PBEsol+DMFT predicts that PdCo8 (I4/mmm) (+3% biaxial strain in the (001) plane) has a largest persistent d-electron local moment in the paramagnet of 1.100 Bohr magnetons, a maximum short-time (τ = 0) d-shell moment of 1.722 Bohr magnetons and a quasiparticle mass enhancement 1/Z of 3.053.
PBEsol+DMFT gives Co1 F6 Y1 (R-3, #148) (with the lattice vectors of InCoF6) a largest persistent d-electron local moment in the paramagnet of 3.810 Bohr magnetons and a maximum short-time (τ = 0) d-shell moment of 3.832 Bohr magnetons.
PBEsol+DMFT gives Ni2 Rh1 Ti1 (I4/mmm, #139) a largest persistent d-electron local moment in the paramagnet of 0.181 Bohr magnetons, a maximum short-time (τ = 0) d-shell moment of 1.590 Bohr magnetons and a quasiparticle mass enhancement 1/Z of 1.575.
PBEsol+DMFT gives Cu3Au-type TiPt3 a largest persistent d-electron local moment in the paramagnet of 0.090 Bohr magnetons, a maximum short-time (τ = 0) d-shell moment of 1.554 Bohr magnetons and a quasiparticle mass enhancement 1/Z of 1.075.